According to HSE06 on r2SCAN+rVV10 geometries, As_N at the 180° domain wall parallel to (21-30) in hexagonal wurtzite AlN (an IDB* with a kink every 2½ cells, whose step moves those kinks, charge 0, one defect per 82 Å² of wall) (remark: not checked against measurements) has a ΔE‡ of the domain-wall step through the defect, easier direction of 0.791 eV, a domain-wall step barrier through the defect, harder direction of 0.813 eV, a highest overall energy barrier for domain-wall motion past the defect in the easier direction of 1.241 eV, a ΔE_barrier for the DW to pass the defect, overall, harder direction of 1.289 eV and a pristine-wall migration barrier for the same area of wall of 1.011 eV.
At the HSE06 on r2SCAN+rVV10 geometries level, the O_N–V_Al complex at the 180° domain wall parallel to (11-20) in wz-AlN (the armchair inversion boundary, charge -2, defect at (0.333, 0.667, 0) and (0.333, 0.667, -0.5) of the non-polar parent's cell, one defect per 107 Å² of wall, wall moving held flat) (remark: not checked against measurements; the defect partly reverses its neighbours; uncorrected for its images' field, which can attract the wall) shows a ΔE‡ of the domain-wall step through the defect, easier direction of 0.914 eV, a domain-wall step barrier through the defect, harder direction of 1.260 eV, a highest overall energy barrier for domain-wall motion past the defect in the easier direction of 2.274 eV and a ΔE_barrier for the DW to pass the defect, overall, harder direction of 3.119 eV.
At the LDA on r2SCAN+rVV10 geometries level, Sr in place of Hf at the 180° domain wall on (100) in polar orthorhombic (Pca21) Hf0.5Zr0.5O2 (with the tetragonal pattern reversed and the polar layers in register, cations ordered in planes that alternate along c, charge -2, defect at (0, 0, 0) of the non-polar parent's cell, one defect per 51 Å² of wall, wall moving with oxygen crossing the cation plane) (remark: not checked against measurements; uncorrected for its images' field, which can attract the wall) shows a ΔE‡ of the domain-wall step through the defect, easier direction of 0.060 eV, a domain-wall step barrier through the defect, harder direction of 0.279 eV, a highest overall energy barrier for domain-wall motion past the defect in the easier direction of 0.463 eV and a ΔE_barrier for the DW to pass the defect, overall, harder direction of 0.510 eV.
According to LDA on r2SCAN+rVV10 geometries, Fe_Al at the 180° domain wall parallel to (11-20) in hexagonal wurtzite AlN (the armchair inversion boundary, charge 0, one defect per 107 Å² of wall, wall moving held flat) (remark: not checked against measurements) has a ΔE‡ of the domain-wall step through the defect, easier direction of 1.854 eV, a domain-wall step barrier through the defect, harder direction of 1.854 eV, a highest overall energy barrier for domain-wall motion past the defect in the easier direction of 2.018 eV, a ΔE_barrier for the DW to pass the defect, overall, harder direction of 2.027 eV and a pristine-wall migration barrier for the same area of wall of 1.946 eV.
According to HSE06 on r2SCAN+rVV10 geometries, a vacancy of O at the 180° domain wall on (010) in polar orthorhombic (Pca21) Hf0.5Zr0.5O2 (with the tetragonal pattern reversed and the polar layers in register, which is locally Pbca, cations ordered in planes that alternate along c, charge +1, defect at (0.25, 0.75, 0.25) of the non-polar parent's cell, 3-fold O site, one defect per 53 Å² of wall, wall moving with oxygen crossing the cation plane) (remark: not checked against measurements; an electronic state is unsure; uncorrected for its images' field, which can attract the wall) has a ΔE‡ of the domain-wall step through the defect, easier direction of 0.845 eV, a domain-wall step barrier through the defect, harder direction of 0.951 eV, a highest overall energy barrier for domain-wall motion past the defect in the easier direction of 1.001 eV and a ΔE_barrier for the DW to pass the defect, overall, harder direction of 1.002 eV.
At the HSE06 on r2SCAN+rVV10 geometries level, Hf in place of Al at the 180° domain wall on (10-10) in wurtzite AlN (the zigzag inversion boundary IDB*, at -2% biaxial strain across the polar axis, charge +1, one defect per 92 Å² of wall, wall moving held flat) (remark: not checked against measurements; uncorrected for its images' field, which can attract the wall) shows a ΔE‡ of the domain-wall step through the defect, easier direction of 3.446 eV, a domain-wall step barrier through the defect, harder direction of 3.573 eV, a highest overall energy barrier for domain-wall motion past the defect in the easier direction of 3.831 eV and a ΔE_barrier for the DW to pass the defect, overall, harder direction of 3.838 eV.
At the HSE06 on r2SCAN+rVV10 geometries level, Mg(Hf) substitutional point defect at the 180° domain wall with (010) wall plane in FE orthorhombic Pca2_1 HfO2 (with the tetragonal pattern reversed and the polar layers in register, which is locally Pbca, charge -2, defect at (0, 0, 0) of the non-polar parent's cell, one defect per 53 Å² of wall, wall moving with oxygen crossing the cation plane) (remark: not checked against measurements; uncorrected for its images' field, which can attract the wall) shows a ΔE‡ of the domain-wall step through the defect, easier direction of 1.077 eV, a domain-wall step barrier through the defect, harder direction of 1.122 eV, a highest overall energy barrier for domain-wall motion past the defect in the easier direction of 1.086 eV and a ΔE_barrier for the DW to pass the defect, overall, harder direction of 1.122 eV.
According to r2SCAN+rVV10, Zr in place of Hf at the 180° domain wall on (100) in polar orthorhombic (Pca21) HfO2 (with the tetragonal pattern kept and the polar layers in register, charge 0, defect at (0.5, 0, 0.5) of the non-polar parent's cell, one defect per 51 Å² of wall, wall moving with oxygen staying in its cation tetrahedron) (remark: not checked against measurements; the fixed cell favours places midway through a step; depends on the cell's width) has a ΔE‡ of the domain-wall step through the defect, easier direction of 0.289 eV, a domain-wall step barrier through the defect, harder direction of 0.289 eV, a highest overall energy barrier for domain-wall motion past the defect in the easier direction of 0.312 eV and a ΔE_barrier for the DW to pass the defect, overall, harder direction of 0.312 eV.
At the HSE06 on r2SCAN+rVV10 geometries level, Gd in place of Hf at the 180° domain wall on (100) in polar orthorhombic (Pca21) HfO2 (with the tetragonal pattern kept and the polar layers in register, charge -1, defect at (0.5, 0, 0.5) of the non-polar parent's cell, one defect per 51 Å² of wall, wall moving with oxygen staying in its cation tetrahedron) (remark: not checked against measurements; the fixed cell favours places midway through a step; depends on the cell's width; uncorrected for its images' field, which can attract the wall) shows a ΔE‡ of the domain-wall step through the defect, easier direction of 0.155 eV, a domain-wall step barrier through the defect, harder direction of 0.158 eV, a highest overall energy barrier for domain-wall motion past the defect in the easier direction of 0.389 eV and a ΔE_barrier for the DW to pass the defect, overall, harder direction of 0.392 eV.
According to LDA on r2SCAN+rVV10 geometries, Y substituting for Hf paired with an O vacancy at the 180° domain wall on (110) in polar orthorhombic (Pca2₁) HfO2 (with the tetragonal pattern reversed and the polar layers in register, charge +1, defect at (0, 0, 0) and (0.25, -0.25, 0.25) of the non-polar parent's cell, 3-fold O site, one defect per 73 Å² of wall, wall moving with oxygen crossing the cation plane) (remark: not checked against measurements; depends on the cell's width; an upper bound; uncorrected for its images' field, which can attract the wall) has a ΔE‡ of the domain-wall step through the defect, easier direction of 0.226 eV, a domain-wall step barrier through the defect, harder direction of 1.122 eV, a highest overall energy barrier for domain-wall motion past the defect in the easier direction of 1.271 eV and a ΔE_barrier for the DW to pass the defect, overall, harder direction of 1.271 eV.
According to r2SCAN+rVV10, Sr substituting for Hf paired with an O vacancy at the 180° domain wall on (010) in polar orthorhombic (Pca2₁) HfO2 (with the tetragonal pattern reversed and the polar layers in register, which is locally Pbca, charge 0, defect at (0, 0, 0) and (0.25, -0.25, 0.25) of the non-polar parent's cell, 3-fold O site, one defect per 53 Å² of wall, wall moving with oxygen crossing the cation plane) (remark: not checked against measurements) has a ΔE‡ of the domain-wall step through the defect, easier direction of 0.765 eV, a domain-wall step barrier through the defect, harder direction of 0.967 eV, a highest overall energy barrier for domain-wall motion past the defect in the easier direction of 0.946 eV, a ΔE_barrier for the DW to pass the defect, overall, harder direction of 1.057 eV and a pristine-wall migration barrier for the same area of wall of 0.826 eV.
At the PBEsol on r2SCAN+rVV10 geometries level, H_i⁺ bonded to O at the 180° domain boundary on the (100) plane in polar Pca2₁ Hf0.5Zr0.5O2 (with the tetragonal pattern kept and the polar layers in register, cations ordered in planes that alternate along c, charge +1, defect at (0.25, 0.75, 0.25) of the non-polar parent's cell, 3-fold O site, one defect per 51 Å² of wall, wall moving with oxygen staying in its cation tetrahedron) (remark: not checked against measurements; the fixed cell favours places midway through a step; depends on the cell's width; a lower path may be missing; uncorrected for its images' field, which can attract the wall) shows a ΔE‡ of the domain-wall step through the defect, easier direction of 0.523 eV, a domain-wall step barrier through the defect, harder direction of 0.557 eV, a highest overall energy barrier for domain-wall motion past the defect in the easier direction of 0.548 eV and a ΔE_barrier for the DW to pass the defect, overall, harder direction of 0.557 eV.